formula, case, theory, remark, result
CH3OH adsorbed on Ru(0001) precovered with 1.3 cod per nm², "1.59 nm² cell, cod: 1,5-cyclooctadiene", RPBE//rev-vdW-DF2, the same calculation in rev-vdW-DF2 missed its lab check on clean surfaces, "adsorption energy, with more negative values meaning stronger binding 0.03 eV"
gaseous TeCl(NEt2), name: chloro(diethylamido)tellurium, PBE0-D3(BJ)//ωB97X-D3(BJ), not checked against measurements; the ion is at best metastable, adiabatic ionization potential 7.50 eV
gas-phase formation of Hf(NH2)4 and HCl from Hf(NH2)3Cl and NH3 by protonolysis, -, collision-limit rate theory on CCSD(T)//ωB97X-D3(BJ), "the same calculation in ωB97M-V missed its lab check on rates; no saddle was found, and the real rate may be far lower", upper-bound log₁₀[k_∞(100 °C)/(cm³ molec⁻¹ s⁻¹)] -24.1; upper-bound log₁₀[k_∞(200 °C)/(cm³ molec⁻¹ s⁻¹)] -20.9; upper-bound log₁₀[k_∞(300 °C)/(cm³ molec⁻¹ s⁻¹)] -18.7; upper-bound log₁₀[k_∞(400 °C)/(cm³ molec⁻¹ s⁻¹)] -17.2
amorphous gallium zinc oxide with an atomic Ga:Zn ratio of 1:2, "Zn atom (bonded to 4 O; 2.65 Å from the defect) at an O vacancy holding two H (charge +2; as one H on metal and a hydroxyl; the missing O was bonded to 4 Zn; nearest metals Zn at 1.8 Å, Zn at 1.9 Å, Zn at 2.1 Å, Zn at 2.4 Å and Zn at 3.4 Å)", HSE06 on r2SCAN geometries, such values missed their lab check; a learned potential made the glass, ⁶⁷Zn quadrupolar coupling constant C_Q -23.9 MHz
the gas-phase ligand exchange Ti(CH3)Cl3 + Zn(C2H5)2 → Ti(C2H5)Cl3 + Zn(C2H5)(CH3), -, ωB97X-D3(BJ), -, d(Ti–C) of the new bond in the first product 2.01 Å; Mayer bond order of the new Ti-C bond in the first product 1.14; Hirshfeld partial charge on the Ti atom of the first product 0.44 e; newly formed Zn–C bond distance in product 2 1.94 Å; Mayer bond order (MBO) of the newly formed Zn–C bond in the second product 1.01; charge on the zinc centre in the second product by Hirshfeld partitioning 0.48 e
isolated Fe adatom on the bare ZrN(100) surface, -, r2SCAN+rVV10, this method missed its lab check on barriers; the program warned about an electronic state, lowest hopping diffusion barrier 1.011 eV
reaction Cu(hfac)(vtms)* → Cu(hfac)* + vtms* on Al-terminated θ-CuAl2(001) precovered with 13.7 H per nm², "1.83 nm² cell, hfac: hexafluoroacetylacetonate, vtms: vinyltrimethylsilane, SiC5H12", harmonic transition-state theory on r2SCAN+rVV10//rev-vdW-DF2, "the same calculation in rev-vdW-DF2 missed its lab check on clean surfaces' barriers; the surface itself rearranges; the layer rearranges into a higher form than its reference, and a lower one may exist; it may split as it lands; the barrier may be far too high, as the path may not begin at the reactant's lowest pose; the saddle has no imaginary mode on a rigid slab; may include a further rebuilding of the surface; may be too fast, as any rise to the separated fragments isn't counted; further bonds break past the saddle", lg(k_fwd/s⁻¹) at 200 °C -0.5; lg(k_fwd/s⁻¹) at 300 °C 1.8; lg(k_fwd/s⁻¹) at 400 °C 3.4
product complex of the gas-phase abstraction Ru(CH2CHCHCH2)(PhEt) + O → Ru(cyclo[C(CHCH3)CHCHCHCHCH])(CH2CHCHCH2) + OH, triplet; PhEt: ethylbenzene, r2SCAN-D4//ωB97X-D3(BJ), not checked against measurements, ΔH(298 K) relative to separated reactants -290.7 kJ mol⁻¹
N2O(ads) → NO(ads) + N(ads) on Mo(110) at a CH2CHCHCH2 precoverage of 1.8 nm⁻², supercell area of 1.12 nm², optB88-vdW//rev-vdW-DF2, "the same calculation in rev-vdW-DF2 missed its lab check on clean surfaces' barriers; the layer has a lower arrangement that the search missed; the layer rearranges into a higher form than its reference, and a lower one may exist; the clean surface's value is doubtful", "coverage-induced shift of the transition-state energy from its clean-surface value, both relative to the gas phase -0.10 eV"
amorphous indium gallium oxide with an atomic In:Ga ratio of 3:1, "O atom (bonded to 4 In at 2.12 to 2.24 Å), undefected host, quenched structure no. 6", HSE06 on r2SCAN geometries, "such values missed their lab check; a learned potential made the glass; the sign means little, as η is near 1", C_Q (e²qQ/h) of ¹⁷O -1.51 MHz
"a 2-atom Au cluster on TiN(111), with a full layer of F in the places of the next N", "lowest form found, unreacted with the surface", DFT (PBEsol), the same calculation in r2SCAN+rVV10 missed its lab check; a cluster changed between flat and heaped in this method; an idealized termination, "formation energy per atom with respect to bulk metal 2.30 eV; average binding energy per atom of the supported cluster, free-atom reference (positive = bound) 1.43 eV"
the reaction Hf(CH3)(Cp)* → Hf(CH3)* + (Cp)* on Hf/N-terminated HfN(100), -, rev-vdW-DF2, this method missed its lab check; DFT didn't follow the whole path, energy barrier for the surface reaction from the adsorbed initial state 1.56 eV
wurtzite gallium nitride, "Be substitutional on Ga complexed with interstitial H (Be(Ga)–H(i)), charge 0, atom: N with 1 H at 1.01 Å and 3 Ga at 1.94 Å, 1.0 Å from the defect", HSE06 ΔSCF on r2SCAN geometries, such values missed their lab check, ΔE_B(N 1s) relative to the perfect crystal 0.79 eV
clean niobium (110) surface, "ordered monolayer of the thiol C10H5F17S (R-SH → RS* + ½ H2, R = 1H,1H,2H,2H-perfluorodecyl), Γ = 3.26 molecules nm⁻², 1/cell", r2SCAN+rVV10 on rev-vdW-DF2 geometries, not checked against measurements, "average reaction energy per adsorbate (uncoated surface and gas as reference, negative = favourable) -3.83 eV; work function Φ of the uncoated substrate 4.67 eV"
"elementary step CC(O)CHC(CF)O* → CC(O)CHC(C)O* + F* on the Al/Cu-terminated η2-CuAl(001) surface, with cell axes ordered b < c < a", -, r2SCAN+rVV10//rev-vdW-DF2, the same calculation in rev-vdW-DF2 missed its lab check; the surface itself rearranges, energy barrier for the surface reaction from the adsorbed initial state 0.29 eV
SiCl3OH* → SiCl3* + OH* on tetragonal WSi2(112) (Si-terminated) with 12.9 O/nm² preadsorbed, supercell area of 1.24 nm², harmonic transition-state theory on optB88-vdW//rev-vdW-DF2, "the same calculation in rev-vdW-DF2 missed its lab check on clean surfaces' barriers; the surface itself rearranges; the layer rearranges into a higher form than its reference, and a lower one may exist; may include a further rebuilding of the surface; only an estimate, as no saddle converged", "log10 of the reverse rate constant in s⁻¹ at 300 °C, per site at unit coverages -3.9"